Calculated properties

Q: What does transition-state theory on HSE06-D3(BJ)//r²SCAN+rVV10 give for the reaction N-H* + Ru(EtCp)2 → N-Ru(EtCp)* + EtCpH (Ru(EtCp)2 = bis(ethylcyclopentadienyl)ruthenium) at a full inhibitor layer of phenol (bound by phenol → C6H5O* + H*; 1.7 per nm²), less one molecule per cell, on amorphous Si<sub>3</sub>N<sub>4</sub> with surface densities of 4.3 NH<sub>2</sub> and 4.3 NH per nm² (1.16 nm² surface unit cell, gas-phase pressure of 10 Pa) (remark: not checked against measurements; an unconfirmed saddle; its edge-sharing tetrahedra may be unusually reactive; one patch of a glass that a learned potential made; the slab has a lower form; with estimated vibrations)?
A: The common logarithm of the net per-site reaction rate in s⁻¹ at 150 °C, competition from other reactions ignored is -20.7, the common logarithm of the net per-site reaction rate in s⁻¹ at 250 °C, competition from other reactions ignored is -15.3 and the common logarithm of the net per-site reaction rate in s⁻¹ at 350 °C, competition from other reactions ignored is -12.3.

Q: What does transition-state theory on r²SCAN+rVV10 give for the reaction Ru(tmm)(CO)3 → Ru(tmm)(CO)2* + CO (Ru(tmm)(CO)3 = tricarbonyl(trimethylenemethane)ruthenium) on 2×1 reconstruction of Si(100) with one OH and one H coadsorbed on each dimer and OH at the same end of every dimer in a row (1.18 nm² surface unit cell, gas-phase pressure of 10 Pa) (remark: this method missed its lab check on sticking probabilities)?
A: The common logarithm of the net per-site reaction rate in s⁻¹ at 150 °C, competition from other reactions ignored is -14.9, the common logarithm of the net per-site reaction rate in s⁻¹ at 250 °C, competition from other reactions ignored is -12.1, the common logarithm of the net per-site reaction rate in s⁻¹ at 350 °C, competition from other reactions ignored is -10.2 and the common logarithm of the net per-site reaction rate in s⁻¹ at 450 °C, competition from other reactions ignored is -8.8.